Simulation summary

Within DFT (PBEsol), H at the N position (site 1 of 3) in hexagonal HfNb2N3 (P-6m2) (1/24 substitution) is found to have a density of states within about 0.4 eV of the Fermi level of 0.312 states/eV per atom.

A 2D form of monoclinic In5GaSe3S3 (Cm) (2 layers thick) was studied in rVV10, where its calculated smallest direct gap equals 0.942 eV.

Cu substituting for Zn (site 1 of 4) in ZrTi3Zn8 (P3m1) (1 in 24) was studied in HISS, where its density of states within about 0.4 eV of the Fermi level equals 0.318 states/eV per atom, its spin polarisation near the Fermi level equals -6.74 %, its net spin moment of the cell equals 18.67 μB and its largest spin moment on one atom equals 1.661 μB.

Within mBEEF, the (100) surface of K2CdSnS4 (C2) (10.6 Å film) is found to have an electron affinity of 3.74 eV.